First-principles data

the gas-phase dissociative electron attachment e⁻ + HfCpCl3 → HfCpCl2 + Cl⁻ / B2GP-PLYP-D3(BJ)//ωB97X-D3(BJ) (remark: not checked against measurements) / 0 K thermochemical limit for the reaction: 1.59 eV
La2Ru3Ge5 (Ibam), r2SCAN structure, axes c < a < b / PBEsol + Boltzmann transport with a constant mean free path (remark: not checked against measurements) / orbital magnetoresistance with the field perpendicular to the current (three-axis average, field × mean free path = 100 T nm): 6.5 % / orbital magnetoresistance with the field perpendicular to the current (three-axis average, field × mean free path = 1000 T nm): 160 % / orbital Δρ∥/ρ0 averaged over three axes at Bℓ = 100 T·nm: 2.8 % / orbital Δρ∥/ρ0 averaged over three axes at Bℓ = 1000 T·nm: 28 %
TS1 for Si–N bond cleavage in Si(NHSiH3)2(OH)–NHSiH3 (silicon nitride cluster model) by HF2⁻ in water, 3 further explicit waters, etchant at 1 mol/L, associative path; at this point: Si-F forms / B3LYP-D4/C-PCM / length of the Si–N bond to the leaving group: 1.726 angstrom / modulus of the imaginary frequency ωi: 122 cm-1 / length of the partially formed Si-F bond: 2.177 angstrom / entering group–reaction centre–leaving group angle: 82 deg
one Cu adatom on free-standing monolayer 1T-PtSe2 with one Pt vacancy, where it lands from above / r2SCAN+rVV10 (remark: this method missed its lab check) / vertical displacement from the sheet midplane, upward positive: 2.42 angstrom
amorphous Ga2O3, Ga atom (with a share of the trapped electrons; neighbours O at 1.92, 2.04 and 2.27 Å; nearest metal Ga at 2.49 Å; 4.92 Å from the defect) at interstitial H (charge -1; as a hydroxyl; nearest metals Ga at 2.3 Å, Ga at 2.5 Å, Ga at 2.6 Å, Ga at 2.9 Å and Ga at 3.2 Å) / LAK ΔSCF on r2SCAN geometries (remark: not checked against measurements; a learned potential made the glass; metals trap two of the electrons, and in HSE06 such forms are almost never as stable as charge +1; includes a lasting rearrangement of the glass; without the cell's charged background, about 0.2 eV higher per unit of positive charge) / Ga 2p core-level binding energy shift relative to the Ga average in the defect-free film: -0.96 eV
HfZrO4 (HZO) (Pc), iron replacing hafnium, polar orthorhombic phase, Hf and Zr in alternate (001) planes, charge -1, spin 5/2, about C1 symmetry, nucleus: Zr with 7 O at 2.02 to 2.29 Å, 3.59 Å from the atom with the most spin / r2SCAN on HSE06 geometries (remark: hardly checked against measurements for such a metal; the isotropic part lacks core polarization; in a test radical the isotropic part was over 25% off the all-electron value) / axial hyperfine parameter b of ⁹¹Zr (defined by A∥ = a + 2b): -0.33 MHz
aqueous conversion of [Sr(NO3)(H2O)8]⁺ (capped square antiprismatic, singlet, ligand bound by 1 O) to [Sr(NO3)(H2O)7]⁺ (capped square antiprismatic, singlet, ligand bound by 2 O), balanced by liquid water; ligand, in any protonation state: nitrate / ωB97M-V/SMD//B3LYP-D4 with 12 explicit outer waters and a learned potential's vibrations (remark: not checked against measurements; unsure by about 10 kJ/mol) / Gibbs energy change under standard-state conditions at 25 °C: 2.0 kJ mol⁻¹
atomic Cl adsorbed on Mo(110) precovered with 8.9 Cl per nm², 1.12 nm² cell / rev-vdW-DF2 / d(Cl_ads–Mo_surf), shortest: 2.50 angstrom
amorphous In-Ga-Zn-O (In:Ga:Zn = 2:3:1), O atom (bonded to 2 Ga and 1 Zn; 3.05 Å from the defect) at an O vacancy (charge +2; the missing O was bonded to 1 In and 2 Ga; nearest metals Ga at 2.2 Å, In at 2.3 Å, Ga at 2.4 Å, Ga at 3.4 Å and Zn at 3.5 Å) / DFT-r2SCAN (remark: such values missed their lab check; a learned potential made the glass) / ¹⁷O QCC (C_Q): 5.40 MHz / EFG asymmetry parameter η: 0.29
CCHCHCCHCO adsorbed on Rh(211) / rev-vdW-DF2 / adsorbate net charge from Bader charge analysis: -0.98 e / work function change upon adsorption at one adsorbate per 1.07 nm²: -0.39 eV / highest-frequency harmonic mode of the adsorbate: 3013 cm-1
RhCl(PF3)2 + Al(CH3)3 → Rh(CH3)(PF3)2 + Al(CH3)2Cl (gas-phase ligand exchange) / transition-state theory with Eckart tunneling on PBE0-D3(BJ)//ωB97X-D3(BJ) (remark: not checked against measurements; in ωB97M-V at 300 °C it's limited by collisions, so only an upper bound; overstated, as the saddle lies below the reactants; the pair may be trapped as a complex) / base-10 logarithm of the limiting high-pressure rate constant k∞ in cm³ molecule⁻¹ s⁻¹ at 100 °C: -9.5 / base-10 logarithm of the limiting high-pressure rate constant k∞ in cm³ molecule⁻¹ s⁻¹ at 200 °C: -9.5 / base-10 logarithm of the limiting high-pressure rate constant k∞ in cm³ molecule⁻¹ s⁻¹ at 300 °C: -9.4 / base-10 logarithm of the limiting high-pressure rate constant k∞ in cm³ molecule⁻¹ s⁻¹ at 400 °C: -9.4
glassy AlOF, reaction Al* + TMEDA(g) → Al(TMEDA)* (TMEDA = tetramethylethylenediamine) at a top Al atom (originally bonded to 4 F and 2 O), in a rebuilt form of the surface, 1.39 nm² cell / rev-vdW-DF2//r2SCAN+rVV10 (remark: not checked against measurements; a state may be metastable; one site of one small amorphous model) / ligand-uptake reaction energy: -1.41 eV